First-principles data

Crystal	Symmetry	Theory	Result
Ni5Fe4	P4/mmm, tetragonal	r2SCAN	maximum local moment m_max 3.04 μ_B; μ_0M 1.77 T; absolute DOS spin polarization at E_F 45 %; ferromagnetic stabilization energy relative to the lowest competing magnetic order 105 meV per magnetic atom
SrFe2P2	I4/mmm	r2SCAN+rVV10	maximum local moment m_max 2.40 μ_B; μ_0M 0.00 T; absolute DOS spin polarization at E_F 0.00 %; ferromagnetic stabilization energy relative to the lowest competing magnetic order -153 meV per magnetic atom
MgCu2SiTe4	I-42m, tetragonal	ensemble Monte Carlo (on r2SCAN's valleys corrected by HSE06)	v_drift (electrons, F = 100 kV/cm) 0.47 10⁷ cm/s
cubic spinel germanium nitride	-	r2SCAN	volume per atom 9.9 Å3/atom